Simulation summary

Compound & System & Functional & Remark & Segregation energy from a substitutional site in bulk CoSi (negative if bound) (most stable site) [eV] \\
\hline
Mn on the Co sublattice at the coincidence-site interface of B20 CoSi(001) and O-terminated α-quartz SiO2(0001) & one solute atom per 1.54 nm², matched at 8:7 surface cells, rotated by 0°, SiO2 strained by 2.9% and 1.8% & r2SCAN & not checked against measurements; an idealized interface, with no sites tried inside the SiO2; the partner has distorted; r2SCAN probably overstates its magnetism; the host has moments that may be an artifact; the interface was relaxed in a higher electronic state & -1.13 \\
Cu-for-Co substitution at the B20 CoSi(001)‖TaN(0001) (WC type, Ta-terminated) coincidence interface & one solute atom per 1.54 nm², matched at 8:21 surface cells, rotated by 0°, TaN strained by -0.5% and -1.5% & PBEsol & not checked against measurements; an idealized interface, with no sites tried inside the TaN; the interface was relaxed in a higher electronic state & -0.55 \\